Simulation summary

compound; space group; case; method; remark; result
IrPt2S6; C2/m; two-dimensional structure, 1 ML; LDA; -; electronic DOS in a window of about ±0.2 eV centered on the Fermi energy 0.707 states/eV per atom
Hf2CoSi2; C2/m; (010) surface, 5.8 Å film; r2SCAN; -; electronic DOS in a window of about ±0.2 eV centered on the Fermi energy 0.874 states/eV per atom
Hf2Zr4S3; P-1; -; AM05; doubtful: it includes the strain energy of another functional's geometry; ΔH_mix relative to Zr2S (P-3m1) and Hf2S (P-3m1) 1.392 meV atom⁻¹
In6GaAlN8; Cm; neutral In vacancy (site 2 of 6), 32-atom cell, from the pure elements; r2SCAN+D4; -; formation energy E_f 6.26 eV
LiUFe4P4; Cmmm; -; PBEsol+SOC; -; theoretical band-gap energy 0.00 eV
CoPt2Pd2 (110) surface; I4/mmm; film thickness 3.8 Å; r2SCAN; -; "mean nearest-neighbour distance 2.594 Å; film thickness t from the outermost nuclear positions 1.885 Å; minimum interatomic distance 2.529 Å"
Nb4WMo5; P4/mmm; -; PBEsol; -; "second-order elastic constant C33 430.2 GPa; second-order elastic constant C44 82.57 GPa; Poisson's ratio νH in the Hill approximation 0.316; polycrystalline longitudinal elastic wave velocity vl 5.997 km/s; vt (polycrystal) 3.112 km/s; ΘD (elastic) 410.2 K"
SrMgAuAg; R3m; (11-20) surface, 9.4 Å film; r2SCAN+SOC; -; theoretical band-gap energy 0.00 eV